Computed values

NiCo6Ge [P-6m2]; LDA; μ_orb of the most magnetic element: 0.066 Bohr magnetons; polycrystalline Poisson's ratio ν (Hill average): 0.331; longitudinal sound velocity vl (polycrystalline): 6.238 km s⁻¹; transverse acoustic velocity vT in polycrystalline form: 3.134 km s⁻¹; θD from elastic constants: 480.8 K
CaCu2Sn2 [P4/nmm]; PBEsol (remark: without LO-TO splitting); highest-frequency Γ mode without LO–TO splitting: 220 cm-1